DFT results

## interstitially dissolved oxygen at the asymmetric 64° boundary between (8 9̄ 1 12) and (3 2 5̄ 1̄8) facing planes in hcp ruthenium, number 134 of 159 candidate sites, most stable first, ranked by a machine-learned force field, solute areal density 0.8 nm⁻²
PBEsol results
remark: not checked against measurements
E_seg relative to the most stable site in bulk Ru (negative if bound): -0.29 eV

## monoclinic ZrO₂, space group P21/c, with Y on 6.25% and Nb on 6.25% of cation sites, 0 GPa, Zr₂₈Y₂Nb₂O₆₄ quasirandom supercell, single configuration
r2SCAN+rVV10 results
O effective coordination number: 3.4
mean bond length of oxygen atoms: 2.140 angstrom

## the gas-phase dissociation Ir(EtCp)(CO)2 → Ir(CO)2 + EtCp
PBE0-D3(BJ)//ωB97X-D3(BJ) results
remark: not checked against measurements
BDE(0 K): 4.15 eV

## amorphous mixed oxide of indium, gallium and zinc in the atomic proportions 2:2:1, In atom (with a share of the trapped electrons; neighbours O at 2.10, 2.15, 2.21 and 2.53 Å; nearest metal In at 2.83 Å; 4.74 Å from the defect) at interstitial H (charge -1; as a hydroxyl; nearest metals Ga at 2.4 Å, In at 2.6 Å, In at 2.7 Å, In at 3.2 Å and In at 3.2 Å)
HSE06 ΔSCF on r2SCAN geometries results
remark: not checked against measurements; a learned potential made the glass; metals trap two of the electrons, and in HSE06 such forms are almost never as stable as charge +1; includes a lasting rearrangement of the glass; without the cell's charged background, about 0.2 eV higher per unit of positive charge
In 3d XPS binding energy shift vs. the mean over In atoms in the defect-free film: -0.57 eV